Q: What does DFT-HSE06 give for Mg<sub>2</sub>CuAlS<sub>4</sub> [I-42m]?
A: The volume per atom is 20.5 Å³/atom.

Task: estimate the DFT-PBEsol result for Ti<sub>6</sub>Y<sub>2</sub>N [P-3m1] (same cell size and shape as Ti<sub>6</sub>In<sub>2</sub>N) (remark: doubtful: the average over energy may be far from the value at the Fermi level itself, and can even change the other way).
Answer: DOS within ~0.2 eV of E<sub>F</sub> 1.067 states/eV per atom

Task: estimate the DFT-r2SCAN result for Y<sub>4</sub>P<sub>3</sub>Bi [Cmmm].
Answer: DOS within ~0.2 eV of E<sub>F</sub> 0.095 states/eV per atom

Task: estimate the DFT (LDA) result for Sr<sub>3</sub>Ga<sub>3</sub>Ge<sub>2</sub>TaO<sub>14</sub> [P321] (remark: doubtful: it includes the strain energy of another functional's geometry).
Answer: heat of formation -2.72 eV/atom

Task: estimate the DFT-r2SCAN result for Nb<sub>12</sub>WO<sub>33</sub> [C2] ((100) plane strained biaxially by +0.5%).
Answer: volume per atom 13.9 Å³/atom

Task: estimate the DFT-r2SCAN result for Rb<sub>2</sub>ScAlF<sub>4</sub>Cl<sub>4</sub> [I4/mmm].
Answer: volume per atom 21.1 Å³/atom

Task: estimate the MVS result for Ti<sub>2</sub>V<sub>2</sub>CN<sub>3</sub> [Cmmm].
Answer: computed electronic band gap 0.00 eV

Task: estimate the DD-RSH-CAM result for PbTiAs<sub>2</sub>O<sub>8</sub> [P-3] (same cell size and shape as BaTiAs<sub>2</sub>O<sub>8</sub>).
Answer: computed smallest valence-to-conduction band gap at the same k-point 5.814 eV and median photon energy hν for optical transitions 9.433 eV